crystal & symmetry & system & functional & remark & result \\
\hline
BaCaZnSe$_{3}$ & Cmcm & neutral Ca vacancy defect, 36-atom supercell, elemental reference states & DFT (LDA) & doubtful: it includes the strain energy of another functional's geometry & formation energy E$_{f}$ 7.14 eV \\
Bi$_{2}$Se$_{2}$Te & R3m & sheet, 1L & HSE06+D3 & - & cleaving energy 0.25 J m-2 \\
V2Fe3Ge & P63/mmc & - & DFT (LDA) & - & electronic DOS in a window of about ±0.4 eV centered on the Fermi energy 1.166 states/eV per atom; spin polarisation in the vicinity of the Fermi level 8.46 %; maximum atom-resolved spin moment 1.605 μB \\
tetragonal Ag2BeS4Sn(100) surface & I-42m & 5.2 Å film & mBEEF & doubtful: it includes the strain energy of another functional's geometry & surface formation energy 0.59 J m-2 \\
BaBi$_{2}$F$_{12}$ & P-1 & - & rVV10 & - & lowest optical phonon frequency at Γ (imaginary shown as negative) 50.31 cm-1 \\
Cs2NaCrF6 & Fm-3m & (110) surface, 6.1 Å film & DFT-HSE06 & - & total magnetic moment per atom 0.30 Bohr magnetons per atom \\
Ta$_{3}$Nb$_{4}$Rh & P4/mmm & - & PET-OMat-S (machine-learned potential) & - & formation energy per atom -0.10 eV per atom \\
ordered Zr$_{0.5}$Ti$_{1.5}$VSi$_{3}$ & Pm & neutral Zr-on-vanadium antisite defect (next to 8 Si, 2 Ti and 2 V), 24-atom supercell, elemental reference states & DFT-HSE06 & doubtful: it includes the strain energy of another functional's geometry & formation energy E$_{f}$ 0.42 eV \\